First-principles data

| Compound | Symmetry | Case | Method | Result |
|---|---|---|---|---|
| rhombohedral Ag5BrF4 | R-3m | - | r2SCAN+rVV10, for the best-conducting or the mean polarisation | photon energy at which the interband ε_2 reaches 1 for the best-conducting or the mean polarization 1.78 eV |
| orthorhombic CsTh2Se6 | Immm | - | r2SCAN+rVV10, for the best-conducting or the mean polarisation | photon energy at which the interband ε_2 reaches 1 for the best-conducting or the mean polarization 1.54 eV; lowest plasmon energy for the most conductive or the average polarisation 11.61 eV |
| orthorhombic PbW2O2Cl6 | Immm | - | r2SCAN+rVV10, for the best-conducting or the mean polarisation | photon energy at which the interband ε_2 reaches 1 for the best-conducting or the mean polarization 0.31 eV; lowest plasmon energy for the most conductive or the average polarisation 2.22 eV |
| hexagonal Ca2HgN | P6_3/mmc | - | r2SCAN+rVV10, for the best-conducting or the mean polarisation | photon energy at which the interband ε_2 reaches 1 for the best-conducting or the mean polarization 0.60 eV |
| hexagonal CaSiB | P-6m2 | - | r2SCAN, for the best-conducting or the mean polarisation | photon energy at which the interband ε_2 reaches 1 for the best-conducting or the mean polarization 1.04 eV |
| tetragonal CaInSe2 | P4/nmm | - | r2SCAN+rVV10, for the best-conducting or the mean polarisation | photon energy at which the interband ε_2 reaches 1 for the best-conducting or the mean polarization 2.14 eV; lowest plasmon energy for the most conductive or the average polarisation 1.78 eV |
| monoclinic Au2SbP2 | C2/m | - | r2SCAN, for the best-conducting or the mean polarisation | photon energy at which the interband ε_2 reaches 1 for the best-conducting or the mean polarization 0.32 eV |
| trigonal Ag3O | P-31m | - | r2SCAN+rVV10, for the best-conducting or the mean polarisation | photon energy at which the interband ε_2 reaches 1 for the best-conducting or the mean polarization 0.34 eV |
| tetragonal BaZnSbF | P4/nmm | - | r2SCAN+rVV10, for the best-conducting or the mean polarisation | photon energy at which the interband ε_2 reaches 1 for the best-conducting or the mean polarization 1.99 eV |
| trigonal K2Cd3BH4 | P3 | - | r2SCAN+rVV10, for the best-conducting or the mean polarisation | photon energy at which the interband ε_2 reaches 1 for the best-conducting or the mean polarization 1.24 eV; lowest plasmon energy for the most conductive or the average polarisation 1.30 eV |
| hexagonal BaHfAs2 | P6_3/mmc | - | r2SCAN+rVV10, for the best-conducting or the mean polarisation | photon energy at which the interband ε_2 reaches 1 for the best-conducting or the mean polarization 0.60 eV; lowest plasmon energy for the most conductive or the average polarisation 0.50 eV |
| D022 NbPd3 | I4/mmm | - | r2SCAN+rVV10, for the best-conducting or the mean polarisation | photon energy at which the interband ε_2 reaches 1 for the best-conducting or the mean polarization 0.32 eV; lowest plasmon energy for the most conductive or the average polarisation 9.14 eV |
| ReO2F | Cmmm | - | r2SCAN+rVV10, for the best-conducting or the mean polarisation | photon energy at which the interband ε_2 reaches 1 for the best-conducting or the mean polarization 0.36 eV; lowest plasmon energy for the most conductive or the average polarisation 2.40 eV |
| tetragonal KIrB | P4/nmm | wavelength: 633, thickness: 10 | PBEsol, for the best-conducting or the mean polarisation | photon energy at which the interband ε_2 reaches 1 for the best-conducting or the mean polarization 0.82 eV |
| tetragonal BaGeSiF | P4/nmm | - | r2SCAN+rVV10, for the best-conducting or the mean polarisation | photon energy at which the interband ε_2 reaches 1 for the best-conducting or the mean polarization 0.40 eV; lowest plasmon energy for the most conductive or the average polarisation 2.45 eV |
| WCoP2 | P63/mmc | - | r2SCAN, for the best-conducting or the mean polarisation | photon energy at which the interband ε_2 reaches 1 for the best-conducting or the mean polarization 0.70 eV; lowest plasmon energy for the most conductive or the average polarisation 23.37 eV |
| NaBr2 | I4/mmm | - | r2SCAN+rVV10, for the best-conducting or the mean polarisation | photon energy at which the interband ε_2 reaches 1 for the best-conducting or the mean polarization 7.87 eV; lowest plasmon energy for the most conductive or the average polarisation 5.00 eV |
| 1T-tantalum(IV) sulfide | - | - | r2SCAN, for the best-conducting or the mean polarisation | photon energy at which the interband ε_2 reaches 1 for the best-conducting or the mean polarization 0.73 eV; lowest plasmon energy for the most conductive or the average polarisation 21.35 eV |
| 1H-CaAlSi | P-6m2 | - | r2SCAN, for the best-conducting or the mean polarisation | photon energy at which the interband ε_2 reaches 1 for the best-conducting or the mean polarization 0.96 eV; lowest plasmon energy for the most conductive or the average polarisation 0.96 eV |
| Rb2Bi2O5 | P4/mmm | - | r2SCAN, for the best-conducting or the mean polarisation | photon energy at which the interband ε_2 reaches 1 for the best-conducting or the mean polarization 1.45 eV; lowest plasmon energy for the most conductive or the average polarisation 2.20 eV |
| tetragonal Ag4VO4 | I-4 | - | r2SCAN+rVV10, for the best-conducting or the mean polarisation | photon energy at which the interband ε_2 reaches 1 for the best-conducting or the mean polarization 0.47 eV |
| hexagonal CsScCl3 | P6_3/mmc | - | r2SCAN+rVV10, for the best-conducting or the mean polarisation | photon energy at which the interband ε_2 reaches 1 for the best-conducting or the mean polarization 5.94 eV |
| K2Nb2O5 | P4/mmm | - | r2SCAN, for the best-conducting or the mean polarisation | photon energy at which the interband ε_2 reaches 1 for the best-conducting or the mean polarization 3.86 eV; lowest plasmon energy for the most conductive or the average polarisation 2.67 eV |
| hexagonal CaGaSi | P-6m2 | - | r2SCAN, for the best-conducting or the mean polarisation | photon energy at which the interband ε_2 reaches 1 for the best-conducting or the mean polarization 0.83 eV |